At the hybrid DFT (HSE06) level, an aluminum–tin defect pair (Al_{C}–Sn_{C}) in carbon in Fd-3m shows a binding energy (positive if they attract) (Fermi level at the valence band's top) of 3.96 eV, a binding energy (positive if they attract) (Fermi level at mid-gap) of -0.37 eV, a binding energy (positive if they attract) (Fermi level at the conduction band's bottom) of -1.91 eV and a binding energy (positive if they attract) (between neutral defects) of 0.75 eV. According to hybrid DFT (HSE06), the (111) surface of Na3In(PO4)2 in C2/m (ending in half a plane of Na over O, from the bulk band edges) has an electron affinity of 1.87 eV. According to DFT (r2SCAN), a small electron polaron in tetragonal scheelite bismuth orthovanadate has a trapping energy of 0.42 eV, a level below conduction band of 1.08 eV, a distortion energy of 0.66 eV and a hopping barrier of 0.21 eV. According to r2SCAN with HSE06 band edges, Mg on Zn's site in ZnSO4 in Pnma (in the growth that favours it most) (remark: By its imaginary polar vibration the perfect crystal would distort at 0 K, and these numbers are for the undistorted form) has a formation energy with Fermi level in mid gap of -0.07 eV.